HISS+SOC predicts that stannite Cu2CdSiTe4 in I-42m has a calculated min. direct gap of 1.483 eV.